Computed values

PBEsol run on Mn2PCl (Cm) finished: magnetic moment = 0.00 μB per atom
PBE+U run on NaCrS2O8 (C2/m, No. 12) finished: magnetic moment = 0.25 μB per atom